sandwich of non-crystalline Al2O3 between TiN(001) slabs (oxygen content raised by 5.2 atoms per nm²), added O atom (bonded to 5 Ti at 2.06 to 2.25 Å; in the electrode's outer plane) at O on N's site (in the electrode's outer plane) in a stack | PBEsol ΔSCF on r2SCAN geometries (remark: atoms' shifts narrowly missed their lab check; one small model of the interface; the stack has a lower, rebuilt form; the shift's zero is unsure by a few tenths of an eV) | O 1s binding energy shift with respect to the average in defect-free amorphous Al2O3 at 3–5.5 Å from the metal -0.15 eV | initial-state part of the O 1s XPS chemical shift, measured from the mean line position 3–5.5 Å away from the metal in amorphous Al2O3 with the defect absent 1.61 eV | final-state (screening) contribution to the O 1s binding-energy shift with respect to the mean peak position 3–5.5 Å from the metal in amorphous Al2O3 without the defect -1.76 eV
4H-SiC (P63mc) with As on 0.781% of the C sites (3.8×10²⁰ cm⁻³), periodic array of neutral dopants, site beside 4 Si (hexagonal), at the undoped r2SCAN lattice, site symmetry 3m, no spin-orbit coupling | TASK on r2SCAN geometries (remark: not checked against measurements; another form is close in energy, and other methods may prefer it) | Bloch character of the unfolded band at the Fermi energy 69 % | As-projected weight of the band at E_F 1.8 % | band weight on replaced host atom (undoped, at FS) 0.2 %
NiAs-type ScTe, relaxed using the r2SCAN functional | LAK + Boltzmann transport with a constant mean free path (remark: not checked against measurements; without dispersion, so weakly bound layers or chains may lie too far apart) | Δρ_⊥/ρ_0 (orbital, averaged over three axes, Bλ = 100 T·nm) 0.69 % | Δρ_⊥/ρ_0 (orbital, averaged over three axes, Bλ = 1000 T·nm) 23 % | orbital Δρ_∥/ρ_0 averaged over three axes at Bℓ = 100 T·nm 0.30 % | orbital Δρ_∥/ρ_0 averaged over three axes at Bℓ = 1000 T·nm 10 %
clean silicon (001) surface with a 2×1 reconstruction, reaction GeH2(g) → GeH2* (addition to dangling bonds; the Ge atom bridges the two sites) at neighbouring atoms of two dimers in one row (bare Si and bare Si), 2.36 nm² supercell | r2SCAN+rVV10 (remark: not checked against measurements; one of the step's bonds has already formed) | adsorption energy before reaction (negative if bound) -3.11 eV
Ag ad-cluster of 6 atoms on Cu(111), lowest-energy 3D or upright configuration | r2SCAN+rVV10 | shortest intracluster Ag–Ag distance 2.71 Å | shortest distance to a surface Cu atom 2.51 Å | net Bader charge of the cluster -0.12 e | cluster net spin magnetic moment from Hirshfeld analysis 0.0 Bohr magnetons | adhesion energy relative to the free cluster frozen in its supported geometry (positive = bound) 8.17 eV
the gas-phase dissociative ionization e⁻ + Sn(hmds) → Sn + hmds⁺ (rearranged) + 2 e⁻, hmds: bis(trimethylsilyl)amido | ωB97M-V//ωB97X-D3(BJ) (remark: not checked against measurements; an atom's spin-orbit lowering may be too small) | 0 K thermochemical limit for the reaction 8.78 eV
YAG (Y3Al5O12), arsenic interstitial defect (As_i), under the most favourable growth conditions for the dopant, Δμ_As = 0 eV relative to the elemental phase | r2SCAN with HSE06 band edges (remark: a lower state may be missing; an unsure finite-size correction; not checked against measurements) | defect formation energy at the valence band maximum (q = +5) -5.83 eV | defect formation energy at the valence band maximum (q = +4) -3.97 eV | defect formation energy at the valence band maximum (q = +3) -2.94 eV | formation energy ΔE_f with the Fermi level at the center of the bandgap 6.44 eV
aqueous-phase [WO(C2H2O3)(OH)2(H2O)], distorted octahedral, singlet, ligand bound by 1 alcohol O and 1 carboxyl O; ligand, in any protonation state: glycolate | B3LYP-D4/C-PCM with no outer waters | bond length from W to the ligand's alcohol O 1.919 Å | W–O(carboxyl) distance 2.063 Å | W–O(oxido) bond length 1.714 Å | r(W-OH) 1.897 Å | W–O distance to the aqua ligand 2.384 Å
stack of SiO2 on relaxed Si0.5Ge0.5(001), interface number 1 | hybrid DFT (HSE06) (remark: one small model of the interface; the alloy is an ordered stand-in; this method missed its lab check) | height of the Si0.5Ge0.5 valence band maximum above that of amorphous SiO2 4.28 eV | E_CBM(a-SiO2) − E_CBM(Si0.5Ge0.5) 2.27 eV
tetragonal Al3Nb (#139), missing niobium atom (V_Nb), TiAl3 prototype, Pearson symbol tI8 | RPBE + dilute-defect thermodynamics (remark: the same calculation in r2SCAN missed its lab check on diffusion in compounds) | E_f^eff (300 °C, stoichiometric) 1.62 eV | effective formation energy at 300 °C with 0.2 at.% excess Al 0.00 eV | effective formation energy at 300 °C with 0.2 at.% excess Nb 2.84 eV
5-layer MoS2 with AbA BcB AbA BaB AbA stacking, stacking order: bottom → top, anions: uppercase | HSE06 on r2SCAN+rVV10 geometries (remark: not checked against measurements) | Γ-point valence band edge referenced to the upper vacuum level -5.743 eV | contribution of layer 1 from the bottom to the valence band maximum 9 % | contribution of layer 2 from the bottom to the valence band maximum 38 % | contribution of layer 3 from the bottom to the valence band maximum 35 % | contribution of layer 4 from the bottom to the valence band maximum 15 % | contribution of layer 5 from the bottom to the valence band maximum 3 %
bare Mo(110) surface, reaction Ti(NMe2)4 → Ti(NMe2)3* + NMe2* (Ti(NMe2)4 = tetrakis(dimethylamido)titanium), surface cell area 1.12 nm² | r2SCAN+rVV10 (remark: this method missed its lab check on barriers) | E_TS − E_IS, with the adsorbed state as initial state (IS) 0.49 eV | E_TS − E(separated reactants) -3.04 eV
amorphous Al2O3 with 7.2 OH per nm², reaction C2H5O* + H2 → C2H6O + H* at a full inhibitor layer of iodoethane (bound by EtI + H* → C2H5* + HI; 4.5 per nm²), 1.11 nm² cell | ωB97M-V//r2SCAN+rVV10 (remark: r2SCAN+rVV10 missed its lab check on layers' densities and losses; one patch of a glass that a learned potential made; the slab has a lower form) | ΔE_r for forming the adsorbed products from the non-interacting reactants 1.55 eV | energy of the separated products relative to the separated reactants 2.16 eV | desorption energy E_des of the gas-phase product 0.61 eV
amorphous mixed oxide of indium, gallium and zinc in the atomic proportions 4:1:1, O atom (of those within 4 Å) whose 1s level changes most at interstitial H (charge -1) | HSE06 on r2SCAN geometries (remark: such values missed their lab check; a learned potential made the glass; some sites aren't minima in HSE06; some sites include a lasting rearrangement of the glass; most sites probably have a lower form) | unsigned ¹⁷O QCC (C_Q), avg. of 16 sites 3.64 MHz | ¹⁷O C_Q magnitude (min of 16 sites) 1.55 MHz | largest absolute ¹⁷O NQCC (C_Q) of 16 oxygen sites 6.31 MHz | 1σ width of the distribution of oxygen-17 quadrupolar coupling (C_Q) magnitudes over 16 sites 1.50 MHz | absolute value of C_Q(¹⁷O), averaged over the 3 sites with 2 In + 1 Zn coordination 3.32 MHz | size of the quadrupole coupling C_Q of ¹⁷O (mean over the 3 sites where it's bonded to 4 In) 2.82 MHz
reaction CH3C(C)CH2* + O* → CH3C(C)CH* + OH* on the Ru(0001) surface | r2SCAN+rVV10//rev-vdW-DF2 (remark: the same calculation in rev-vdW-DF2 missed its lab check) | E_act vs. separately adsorbed reactants 1.57 eV
orthorhombic HfZrO4 (#65), tungsten interstitial defect (W_i) | DD-RSH-CAM (remark: a lower state may be missing; spin-orbit coupling matters here, and is left out; less sure for a partly filled d or f shell; this method missed its lab check) | transition level ε(+1/+2) measured from the VBM 4.68 eV | transition level ε(+1/+2) measured down from the CBM 1.77 eV | transition level ε(0/+1) measured from the VBM 5.01 eV | transition level ε(0/+1) measured down from the CBM 1.44 eV | transition level ε(−2/0) measured from the VBM 5.65 eV | transition level ε(−2/0) measured down from the CBM 0.80 eV
unsupported (010) nanosheet comprising 6 cationic layers of m-HfO2 (P21/c), each surface carrying 2 added HCl per 26 Å² | one-shot HSE06 on r2SCAN+rVV10 orbitals and geometries (remark: not checked against measurements) | γ_surf (mean of both faces, relative to the crystal and free HCl at 0 K) 0.0 J/m2 | excess energy over the bulk monoclinic (P21/c) polymorph and free HCl molecules at 0 K -1.0 meV per cation | energy of adsorption on the initially bare film, per HCl (negative when energetically favoured) -1.181 eV
ZnO (wurtzite), La content 12.5% of cation sites, compensating cation vacancies 6.25% of cation sites, fully relaxed Zn39La6O48 supercell, one special quasi-random structure | DFT (LDA) (remark: not checked against measurements) | a-axis length 3.248 Å | unit-cell parameter c 5.212 Å
amorphous In-Ga-Zn oxide (In:Ga:Zn = 3:1:1), O atom (neighbours In at 2.09 Å (which has 5 O), In at 2.11 Å (6 O), In at 2.14 Å (6 O)), defect-free, quenched sample 4, 1 eV broadening, energy scale calibrated to ZnO's measured peak | r2SCAN with a full core hole (remark: such values missed their lab check; a learned potential made the glass) | O K-edge absorption onset at a cross section of 0.25 Mb 531.23 eV | O K-edge XAS centroid (528–548 eV) 537.75 eV | O K-edge XAS peak position (1st of 2 peaks) 532.9 eV | O K-edge XAS peak position (peak 2 of 2) 537.8 eV
F_O defect in a-Ga-Zn-O (Ga/Zn = 1/2), fourfold O site in the pristine host, with Ga at 1.87 Å and Zn at 1.99, 2.20 and 2.21 Å | hybrid DFT (HSE06) (remark: a learned potential made the glass; not checked against measurements; one site in one model) | reaction energy for filling the oxygen vacancy with ½F2 (charge state 0 → +1, Fermi level at the CBM, negative if favorable) -3.76 eV | reaction energy for filling the oxygen vacancy with ½F2 (charge state +2 → +1, Fermi level at the CBM, negative if favorable) -5.03 eV
Rh (Fm-3m), free-standing 1.1 nm thick (111) film, 5 atomic layers, with 8 F atoms/nm² adsorbed in an ordered layer on the top face, 300 K, current along [1-21] | DFT (r2SCAN) (remark: not checked against measurements) | ballistic conductance per unit width at E − E_F = -0.2 eV 23.6 G₀/nm | ballistic conductance per unit width at E − E_F = -0.1 eV 22.7 G₀/nm | ballistic conductance per unit width at E − E_F = +0.1 eV 21.7 G₀/nm | ballistic conductance per unit width at E − E_F = +0.2 eV 21.6 G₀/nm
near-interface Si dangling bond with three O back-bonds at SiO2/Si-strained Si0.75Ge0.25(001), 3.6 Å into the amorphous SiO2 from interface 2, total charge 0, reaction: Si• + HF → Si-F + H | r2SCAN+rVV10 (remark: one path at one site in one model; the released atom ends up bonded, not free; not checked against measurements) | energy change from the isolated neutral dangling bond and gaseous HF to the initial state -0.58 eV | E_TS − E(DB⁰) − E(HF, gas) 0.43 eV | reaction energy from isolated reactants to isolated products -1.10 eV
Ga vacancy containing 3 extra H near the interface of an amorphous HfO2 film on amorphous InGa3Zn2O8, at a depth of 3.0 Å in amorphous InGa3Zn2O8 from interface 1 | TASK (remark: one site in one model; a metastable level in HSE06; includes a wider rearrangement of the stack; an unsure charge correction; the same calculation in HSE06 missed its lab check) | (+3/+2) charge transition level above the VBM of amorphous InGa3Zn2O8 0.70 eV | (+2/0) charge transition level above the VBM of amorphous InGa3Zn2O8 0.57 eV
the gas-phase dissociative electron attachment e⁻ + SnH(OMe)3 → SnH(OMe)2 + OCH3⁻ | ωB97M-V//ωB97X-D3(BJ) (remark: not checked against measurements) | 0 K thermochemical limit for the reaction 1.76 eV